When ZrTiSiGe (Pmmm) is calculated with r²SCAN, the formation enthalpy is -0.50 eV per atom.